Simulation summary

PBE run on MgScGe2 (Amm2), (010) surface, film 8.1 angstroms in thickness (remark: doubtful: it includes the strain energy of another functional's geometry) finished: surface energy = 1.11 J/m²
LDA run on Sr2HfZrS4O2 (C2/m) finished: theoretical band-gap energy = 0.79 eV